{"formula": "ordered Cs0.5Rb0.5Cl", "sg": "P-3m1, trigonal", "xc": "PBE0", "calculated minimum direct band gap [eV]": 6.984}